Simulation summary

compound & space group & theory & result \\
\hline
PdS2 & R-3m & r²SCAN+rVV10 & lightest principal electron mass 0.45 m0; electron effective mass in the heaviest direction 0.55 m0; energy of the next band above the CBM at the same k-point, relative to the CBM 1.51 eV; smallest vertical gap to the next band up among states near the conduction band edge 1.21 eV; abs(E$_c$↑ − E$_c$↓) 0.00 eV; m$_h$* along the lightest direction 1.03 m0 \\
YWB4 & Pbam & r²SCAN+rVV10 & lightest principal electron mass 0.41 m0; electron effective mass in the heaviest direction 0.71 m0; energy of the next band above the CBM at the same k-point, relative to the CBM 0.47 eV; smallest vertical gap to the next band up among states near the conduction band edge 0.11 eV; abs(E$_c$↑ − E$_c$↓) 0.00 eV; m$_h$* along the lightest direction 0.15 m0 \\
Tl2WO4 & Pnma & DFT (r2SCAN) & lightest principal electron mass 0.58 m0; electron effective mass in the heaviest direction 0.97 m0; energy of the next band above the CBM at the same k-point, relative to the CBM 0.00 eV; smallest vertical gap to the next band up among states near the conduction band edge 0.00 eV; abs(E$_c$↑ − E$_c$↓) 0.00 eV; m$_h$* along the lightest direction 1.67 m0 \\
tetragonal HfO$_2$ & - & a calculation of effective masses (r²SCAN on HSE06's structure, without spin-orbit coupling) & lightest principal electron mass 0.88 m0; electron effective mass in the heaviest direction 1.20 m0; electron density-of-states effective mass 1.13 m0; energy of the next band above the CBM at the same k-point, relative to the CBM 0.03 eV; smallest vertical gap to the next band up among states near the conduction band edge 0.00 eV; abs(E$_c$↑ − E$_c$↓) 0.00 eV \\